Calculated properties

formula; space group; system; functional; calculated band gap [eV]; measured
orthorhombic BaSrHgP2; Cmc21; -; mBEEF; 0.85; -
orthorhombic CaInI3; Cmcm; -; HSE06; 3.64; -
Al5AsSb4; R3m; +3% uniaxial strain along [1-100], other dimensions held; HSE06; 0.90; -
trigonal GaAl2PAs2; P3m1; biaxial ε∥ = -1.2%, (0001) plane; ωB97X; 6.25; -
monoclinic Sc2InAlN4; P2/m; [100] axis strained by +3.6%, remaining dimensions unchanged; HSE06; 2.49; -
delafossite YCuO2; R-3m; +2% uniaxial strain along [11-20]; r2SCAN+D3(BJ); 2.85; unstrained YCuO2 (phase not stated): optical gap = 3.5 eV
orthorhombic NiSbAs; Pmn21; -; HSE06; 0.00; -
PbSn4SeTe4; I4mm; +2% biaxial strain in the (100) plane; r2SCANh; 0.45; -
Ra2ScBiO6; Fm-3m; -; HSE06; 3.21; -
CaLuSeS; R3m; -; WC; 0.00; -
SrCaAg2; Fm-3m; -; r2SCAN+SOC; 0.00; -
Ca2ScTaO6; P4/mmm; -; SOGGA; 2.75; -